Calculations on the band of the O-H stretch of OH bonded to Si (2 modes per cell) at the reacting site before the step Hf-O-H* + ZrCl4 → Hf-O-ZrCl3* + HCl (earlier: HfCl4 binds at O-H and loses Cl as HCl, then H2O replaces the grafted group's Cl with OH, releasing HCl (three times)) on alpha-cristobalite SiO2 (101) surface carrying 4.9 × 10¹⁴ single silanols/cm² (1.6 nm² surface cell) with GGA-PBEsol (remark: not checked against measurements) yield an infrared intensity (per cell, field normal to the surface) of 7.1 km/mol.

Calculations on the band of the C-H stretch of CH2 bonded to C and N (the higher in wavenumber of 2 such; one mode per cell) at the reacting site after the step O-H* + Hf(NEtMe)4 → O-Hf(NEtMe)3* + HNEtMe on silicon (100)-(2×1) surface with one OH group and one hydrogen atom per dimer and the groups lined up on one side of the row (1.2 nm² surface cell) with r2SCAN+rVV10 (remark: not checked against measurements; this method's intensities are noisy on Si and Ge, and weak ones by twofold or more; the product may have lower forms) yield an infrared intensity (per cell, field normal to the surface) of 1.2 km/mol.